Computed values

r²SCAN+rVV10 run on polar orthorhombic (Pca21) ZrO2 with Y on 12.5% of the cation sites and compensating vacancies on 3.12% of the O sites, with the dopants filling adjacent cation planes in turn, normal to the polar phase's a axis, stress-free, Zr28Y4O62 cell, uniform polarization reversal with the polar and spacer layers swapping roles (remark: not checked against measurements; the polar phase is strongly distorted) finished: ferroelectric switching energy barrier = 44.3 meV per formula unit, energy difference between the reversed and initial states at fixed dopant positions = 34.3 meV per formula unit, spontaneous polarization Ps (half the switched charge along c) = 38.8 μC/cm²
r2SCAN run on polar orthorhombic (Pca21) ZrO2 with Ge on 12.5% of the cation sites, with the dopants filling adjacent cation planes in turn, normal to the polar phase's a axis, stress-free, Zr28Ge4O64 cell, lowest unconstrained path found for polarization reversal in 32 formula units (remark: not checked against measurements) finished: ferroelectric switching energy barrier = 15.6 meV per formula unit
r²SCAN+rVV10 run on Y-doped polar orthorhombic ZrO2 (Pca2₁) with Y on 6.25% of cation sites and charge-compensating vacancies on 1.56% of O sites, Zr30Y2O63 SQS (one configuration), (001) film strained biaxially by +2%, collective polarization reversal, o-t-o path (remark: not checked against measurements; the tetragonal structure is no minimum here, so the path may pass by others) finished: ferroelectric switching energy barrier = 32.9 meV per formula unit, energy difference between the reversed and initial states at fixed dopant positions = 12.6 meV per formula unit, spontaneous polarization Ps (half the switched charge along c) = 40.9 μC/cm²
r2SCAN run on Sc-doped polar orthorhombic ZrO2 (Pca2₁) with Sc on 6.25% of cation sites and charge-compensating vacancies on 1.56% of O sites, ε = -3% (biaxial), (001) film, Zr30Sc2O63 SQS supercell, uniform P reversal, spacer and polar layers trading places (remark: not checked against measurements) finished: ferroelectric switching energy barrier = 41.6 meV per formula unit, energy difference between the reversed and initial states at fixed dopant positions = 19.9 meV per formula unit, spontaneous polarization Ps (half the switched charge along c) = 57.0 μC/cm²